Computed values

compound	symmetry	functional	result
L10 FePd	P4/mmm	r2SCAN	average linear thermal expansion coefficient at 300 K 14.4 ppm/K; direction-averaged linear thermal expansivity at 300 K from a full quasi-harmonic calculation 17.6 ppm/K; electronic contribution to the thermal expansion coefficient 0.2 ppm/K; Grüneisen parameter γ at 300 K 2.58; thermal pressure coefficient γV at 300 K 7.5 MPa/K; zero-point volume expansion 0.48 % of volume
triclinic Nb2Se9	P-1	r2SCAN	explicit (electron-phonon) part of the temperature derivative of the energy gap at 300 K -1.08 meV/K; electron-phonon zero-point renormalization of the band gap (fixed lattice) -143 meV; explicit electron-phonon contribution to the Eg shift at 300 K (zero-point plus thermal) -377 meV